Simulation summary

a-In-Zn-O (cation ratio In:Zn = 1:2), O atom (bonded to 4 Zn; 2.97 Å from the defect) at an O vacancy holding one H (charge -1; as H on metal; the missing O was bonded to 2 In and 2 Zn; nearest metals Zn at 1.9 Å, In at 2.1 Å, Zn at 2.4 Å, In at 2.5 Å and Zn at 2.9 Å) / LAK on r²SCAN geometries (remark: such values missed their lab check; a learned potential made the glass; it may ionize in a larger cell; metals trap two of the electrons, and in HSE06 such forms are almost never as stable as charge +1; includes a lasting rearrangement of the glass) / C_Q (e²qQ/h) of ¹⁷O 2.39 MHz
a-In-Zn-O (cation ratio In:Zn = 2:1), O atom (bonded to 1 In and 3 Zn; 3.11 Å from the defect) at interstitial H (charge +1; as a hydroxyl; nearest metals Zn at 2.4 Å, Zn at 2.5 Å, In at 2.6 Å, Zn at 2.6 Å and Zn at 3.0 Å) / LAK on r²SCAN geometries (remark: such values missed their lab check; a learned potential made the glass) / C_Q (e²qQ/h) of ¹⁷O 1.93 MHz
amorphous Ga-Zn oxide (Ga:Zn = 1:2), O atom (bonded to 3 Zn at 1.86 to 1.91 Å), defect-free, quenched sample 5 / r²SCAN with semicore states (remark: such values missed their lab check; a learned potential made the glass) / C_Q (e²qQ/h) of ¹⁷O 4.63 MHz
a-InGaZnO (In:Ga:Zn = 3:1:1), O atom (bonded to 4 In; 2.78 Å from the defect) at an O vacancy with one H 2.1 Å away (charge -1; as H on metal; the missing O was bonded to 1 In and 3 Zn; the metals nearest to the vacant site are Zn at 1.6 Å, Zn at 1.9 Å, In at 2.0 Å, Zn at 2.7 Å and Zn at 3.3 Å) / HSE06 on r²SCAN geometries (remark: such values missed their lab check; a learned potential made the glass; it may ionize in a larger cell; metals trap two of the electrons, and in HSE06 such forms are almost never as stable as charge +1) / C_Q (e²qQ/h) of ¹⁷O -3.11 MHz
a-Ga-Zn-O (cation ratio Ga:Zn = 5:1), O atom (bonded to 2 Ga and 1 Zn; 3.74 Å from the defect) at an O vacancy holding one H (charge +1; as H on metal; the missing O was bonded to 3 Ga; nearest metals Ga at 1.9 Å, Ga at 2.0 Å, Ga at 2.1 Å, Ga at 3.0 Å and Ga at 3.5 Å) / HSE06 on r²SCAN geometries (remark: such values missed their lab check; a learned potential made the glass; the sign means little, as η is near 1) / C_Q (e²qQ/h) of ¹⁷O -5.52 MHz
amorphous In-Ga-Zn oxide (In:Ga:Zn = 2:3:1), O atom (bonded to 2 In and 1 Ga; 3.32 Å from the defect) at an O vacancy (charge +2; the missing O was bonded to 2 In and 1 Ga; nearest metals In at 1.7 Å, Ga at 2.1 Å, In at 2.5 Å, Ga at 2.8 Å and Zn at 3.0 Å) / DFT-r2SCAN (remark: such values missed their lab check; a learned potential made the glass; includes a lasting rearrangement of the glass) / C_Q (e²qQ/h) of ¹⁷O 4.97 MHz / quadrupole asymmetry parameter η 0.54
a-InGaZnO (In:Ga:Zn = 1:1:4), O atom (bonded to 1 Ga and 3 Zn at 1.82 to 2.08 Å), pristine, quenched model 5 / LAK on r²SCAN geometries (remark: such values missed their lab check; a learned potential made the glass) / C_Q (e²qQ/h) of ¹⁷O -2.48 MHz
amorphous Ga-Zn oxide (Ga:Zn = 1:1), O atom (bonded to 1 Ga and 3 Zn; 2.86 Å from the defect) at an O vacancy with one H 2.5 Å away (charge -1; as H on metal; the missing O was bonded to 1 Ga and 2 Zn; the metals nearest to the vacant site are Ga at 1.6 Å, Zn at 1.7 Å, Zn at 2.2 Å, Ga at 2.9 Å and Ga at 3.3 Å) / LAK on r²SCAN geometries (remark: such values missed their lab check; a learned potential made the glass; metals trap two of the electrons) / C_Q (e²qQ/h) of ¹⁷O -1.84 MHz
amorphous In-Zn oxide (In:Zn = 5:1), O atom (bonded to 4 In; 3.50 Å from the defect) at interstitial H (charge -1; as H on metal; nearest metals In at 1.9 Å, In at 2.0 Å, In at 2.9 Å, In at 3.1 Å and In at 3.3 Å) / LAK on r²SCAN geometries (remark: such values missed their lab check; a learned potential made the glass; usually not the lowest form at this charge; includes a lasting rearrangement of the glass) / C_Q (e²qQ/h) of ¹⁷O 2.10 MHz
amorphous In-Ga-Zn oxide (In:Ga:Zn = 2:1:2), O atom (bonded to 2 Ga and 1 Zn; 3.43 Å from the defect) at an O vacancy with one H 3.5 Å away (charge -1; as H on metal; the missing O was bonded to 2 In and 1 Zn; the metals nearest to the vacant site are In at 1.6 Å, Zn at 1.7 Å, Zn at 1.8 Å, In at 3.6 Å and Zn at 4.0 Å) / DFT-r2SCAN (remark: such values missed their lab check; a learned potential made the glass; metals trap two of the electrons, and in HSE06 such forms are almost never as stable as charge +1) / C_Q (e²qQ/h) of ¹⁷O 3.97 MHz / quadrupole asymmetry parameter η 0.78
amorphous InGaZnO₄, O atom (bonded to 3 Ga; 2.99 Å from the defect) at an O vacancy with one H 4.2 Å away (charge -1; as H on metal; the missing O was bonded to 2 In, 1 Ga and 1 Zn; the metals nearest to the vacant site are In at 1.6 Å, In at 2.0 Å, Zn at 2.2 Å, Ga at 3.3 Å and Ga at 3.4 Å) / HSE06 on r²SCAN geometries (remark: such values missed their lab check; a learned potential made the glass; metals trap two of the electrons, and in HSE06 such forms are almost never as stable as charge +1) / C_Q (e²qQ/h) of ¹⁷O 5.99 MHz
a-InGaZnO (In:Ga:Zn = 1:4:1), O atom (bonded to 3 Ga; 3.34 Å from the defect) at interstitial H (charge +1; as a hydroxyl; nearest metals Ga at 2.3 Å, Ga at 2.4 Å, Ga at 2.7 Å, Ga at 3.0 Å and Ga at 3.0 Å) / DFT-r2SCAN (remark: such values missed their lab check; a learned potential made the glass) / C_Q (e²qQ/h) of ¹⁷O 5.00 MHz / quadrupole asymmetry parameter η 0.19
a-InGaZnO (In:Ga:Zn = 4:1:1), O atom (bonded to 3 In; 2.72 Å from the defect) at interstitial H (charge +1; as a hydroxyl; nearest metals In at 2.4 Å, In at 2.6 Å, In at 2.7 Å, Ga at 2.8 Å and Ga at 2.8 Å) / HSE06 on r²SCAN geometries (remark: such values missed their lab check; a learned potential made the glass; includes a lasting rearrangement of the glass) / C_Q (e²qQ/h) of ¹⁷O 6.06 MHz
a-In-Ga-O (cation ratio In:Ga = 1:1), O atom (bonded to 3 In and 1 Ga; 2.99 Å from the defect) at interstitial H (charge +1; as a hydroxyl; nearest metals Ga at 2.5 Å, In at 2.6 Å, In at 2.9 Å, Ga at 3.1 Å and Ga at 3.2 Å) / HSE06 on r²SCAN geometries (remark: such values missed their lab check; a learned potential made the glass) / C_Q (e²qQ/h) of ¹⁷O -2.71 MHz
a-In-Zn-O (cation ratio In:Zn = 1:1), O atom (bonded to 3 In and 1 Zn at 1.93 to 2.31 Å), pristine, quenched model 5 / r²SCAN with semicore states (remark: such values missed their lab check; a learned potential made the glass) / C_Q (e²qQ/h) of ¹⁷O 2.18 MHz
a-In-Ga-O (cation ratio In:Ga = 2:1), O atom (neighbours Ga at 1.92 Å (which has 4 O), Ga at 2.02 Å (4 O), In at 2.32 Å (6 O), In at 2.41 Å (7 O); 2.63 Å from the defect) at an O vacancy with one H 4.4 Å away (charge +1; as H on metal; the missing O was bonded to 1 In and 2 Ga; the metals nearest to the vacant site are Ga at 2.1 Å, Ga at 2.5 Å, In at 2.7 Å, In at 3.1 Å and Ga at 3.2 Å) / DFT-r2SCAN (remark: such values missed their lab check; a learned potential made the glass; the sign means little, as η is near 1) / C_Q (e²qQ/h) of ¹⁷O 2.74 MHz / quadrupole asymmetry parameter η 0.85
a-Ga-Zn-O (cation ratio Ga:Zn = 2:1), O atom (of a hydroxyl; neighbours Ga at 1.85 Å (which has 4 O), Ga at 1.87 Å (4 O); H at 1.053 Å; 1.05 Å from the defect) at interstitial H (charge +1; as a hydroxyl; nearest metals Ga at 2.2 Å, Ga at 2.4 Å, Ga at 2.6 Å, Ga at 3.1 Å and Zn at 3.3 Å) / LAK on r²SCAN geometries (remark: such values missed their lab check; a learned potential made the glass) / C_Q (e²qQ/h) of ¹⁷O 4.95 MHz / quadrupole asymmetry parameter η 0.51
amorphous In2O3, O atom (bonded to 4 In; 2.85 Å from the defect) at interstitial H (charge -1; as H on metal; nearest metals In at 2.1 Å, In at 2.2 Å, In at 2.4 Å, In at 2.5 Å and In at 3.2 Å) / LAK on r²SCAN geometries (remark: such values missed their lab check; a learned potential made the glass; usually not the lowest form at this charge; includes a lasting rearrangement of the glass) / C_Q (e²qQ/h) of ¹⁷O 1.77 MHz
amorphous Ga2O3, O atom (bonded to 2 Ga; 3.98 Å from the defect) at an O vacancy with one H 3.0 Å away (charge -1; as H on metal; the missing O was bonded to 3 Ga; the metals nearest to the vacant site are Ga at 1.5 Å, Ga at 1.8 Å, Ga at 2.3 Å, Ga at 3.2 Å and Ga at 3.5 Å) / HSE06 on r²SCAN geometries (remark: such values missed their lab check; a learned potential made the glass; metals trap two of the electrons) / C_Q (e²qQ/h) of ¹⁷O -6.86 MHz
a-InGaZnO (In:Ga:Zn = 1:1:2), O atom (bonded to 1 In and 2 Zn; 2.89 Å from the defect) at interstitial H (charge +1; as a hydroxyl; nearest metals Zn at 2.5 Å, Zn at 2.5 Å, In at 2.7 Å, In at 2.7 Å and In at 2.7 Å) / HSE06 on r²SCAN geometries (remark: such values missed their lab check; a learned potential made the glass; includes a lasting rearrangement of the glass) / C_Q (e²qQ/h) of ¹⁷O 5.71 MHz
a-In-Ga-O (cation ratio In:Ga = 1:5), O atom (bonded to 3 Ga; 2.82 Å from the defect) at an O vacancy (charge +2; the missing O was bonded to 1 In and 2 Ga; nearest metals Ga at 2.2 Å, In at 2.3 Å, Ga at 2.7 Å, Ga at 2.9 Å and Ga at 3.3 Å) / DFT-r2SCAN (remark: such values missed their lab check; a learned potential made the glass) / C_Q (e²qQ/h) of ¹⁷O 5.92 MHz / quadrupole asymmetry parameter η 0.13
amorphous In-Ga-Zn oxide (In:Ga:Zn = 3:2:1), O atom (bonded to 2 In and 1 Ga; 3.58 Å from the defect) at an O vacancy (charge +2; the missing O was bonded to 1 In and 2 Ga; nearest metals Ga at 1.7 Å, In at 2.4 Å, Ga at 2.9 Å, Ga at 3.0 Å and In at 3.4 Å) / LAK on r²SCAN geometries (remark: such values missed their lab check; a learned potential made the glass; includes a lasting rearrangement of the glass) / C_Q (e²qQ/h) of ¹⁷O 5.55 MHz
a-In-Zn-O (cation ratio In:Zn = 1:5), O atom (bonded to 1 In and 3 Zn at 1.97 to 2.14 Å), pristine, quenched model 4 / LAK on r²SCAN geometries (remark: such values missed their lab check; a learned potential made the glass) / C_Q (e²qQ/h) of ¹⁷O 3.70 MHz
a-InGaZnO (In:Ga:Zn = 2:1:3), O atom (bonded to 3 In and 1 Ga; to 2 In, 1 Ga and 1 Zn without the defect; 2.17 Å from the defect) at an O vacancy holding one H (charge -1; as H on metal; the missing O was bonded to 2 In and 1 Ga; nearest metals Ga at 2.0 Å, In at 2.4 Å, In at 2.4 Å, Zn at 3.1 Å and Ga at 3.1 Å) / DFT-r2SCAN (remark: such values missed their lab check; a learned potential made the glass; it may ionize in a larger cell; metals trap two of the electrons, and in HSE06 such forms are almost never as stable as charge +1; includes a lasting rearrangement of the glass) / C_Q (e²qQ/h) of ¹⁷O -2.19 MHz / quadrupole asymmetry parameter η 0.75